Simulation summary

* pristine (100) surface of TiN, reaction Ru(chd)(CO)3 → C9H7O3Ru* + H* (by C-H scission, on the surface's metal atoms; Ru(chd)(CO)3 = tricarbonyl(1,3-cyclohexadiene)ruthenium) at a full inhibitor layer of ethanol (bound by EtOH → C2H5O* + ½ H2; 6.7 per nm²), surface cell area 1.78 nm², p = 10 Pa: transition-state theory on optB88-vdW//r2SCAN+rVV10 (remark: not checked against measurements; from a constrained structure, not a true saddle; its electronic state is in doubt; with estimated vibrations) Arrhenius activation energy at 250 °C, relative to the adsorbed state 3.54 eV, log10 of the surface reaction rate constant relative to the adsorbed state, k in s⁻¹, T = 250 °C -21.8